Simulation summary

r2SCAN+rVV10 shifted to the HSE06 gap run on (C₄H₄N₂)(C₂I₂F₄) in P1̄ finished: threshold energy for direct absorption of 1 per micrometer = 4.58 eV, computed E_onset − Eg = 0.12 eV, threshold energy for direct absorption of 10 per micrometer = 4.99 eV, α_direct at λ = 589 nm = 0.00 per μm, η_max of an ideal 0.5 μm thick solar cell (direct transitions only) = 0.0 %
r2SCAN shifted to the HSE06 gap run on Sr₅Ta₄O₁₅ in P3̄m1 finished: threshold energy for direct absorption of 1 per micrometer = 5.10 eV, computed E_onset − Eg = 0.61 eV, threshold energy for direct absorption of 10 per micrometer = 5.50 eV, α_direct at λ = 589 nm = 0.00 per μm, η_max of an ideal 0.5 μm thick solar cell (direct transitions only) = 0.0 %
r2SCAN shifted to the HSE06 gap run on β-La2WO6 in P212121 finished: threshold energy for direct absorption of 1 per micrometer = 4.84 eV, computed E_onset − Eg = 0.07 eV, threshold energy for direct absorption of 10 per micrometer = 5.01 eV, α_direct at λ = 589 nm = 0.00 per μm, η_max of an ideal 0.5 μm thick solar cell (direct transitions only) = 0.0 %
r2SCAN shifted to the HSE06 gap run on CsRbCuF₄ in Cmcm finished: threshold energy for direct absorption of 1 per micrometer = 4.08 eV, computed E_onset − Eg = 0.36 eV, threshold energy for direct absorption of 10 per micrometer = 4.16 eV, α_direct at λ = 589 nm = 0.00 per μm, η_max of an ideal 0.5 μm thick solar cell (direct transitions only) = 0.0 %